Simulation summary

Task: estimate the DFT-r2SCAN result for NaLi4Zn3F12 (space group #204).
Answer: atomic volume 10.0 Å³/atom

Q: What does DFT-r2SCAN give for HfPd9Bi2 (space group #123)?
A: The Drude plasma energy ħΩ_p is 3.25 eV, the rms electron group velocity at EF is 3.21 ×10⁵ m/s, the figure of merit ρ0λ is 16.8 ×10⁻¹⁶ Ω m², the ωp,min is 2.35 eV, the Drude plasma energy (maximum over directions) is 3.61 eV and the resistivity × MFP along the best axis is 13.6 ×10⁻¹⁶ Ω m².

Task: estimate the r²SCAN+rVV10 result for CuP2Se6 (space group C2/c).
Answer: E_f -0.03 eV/atom

Q: What does r²SCAN+rVV10 give for C5H15B10IO2 (space group #2)?
A: The calculated band gap Eg is 4.16 eV.